DFT results

compound, case, theory, remark, distance between Pt and the closest atom [Å]
single Pt impurity atom in fluorosilicate glass (FSG) (SiOF) with 7% F, "charge 0, mean over cells' lowest sites", DFT (r2SCAN), this method missed its lab check; the glass is a bond-switching model, 1.96